- spinel magnesium gallate: GGA-PBEsol V/N 10.5 Å³ per atom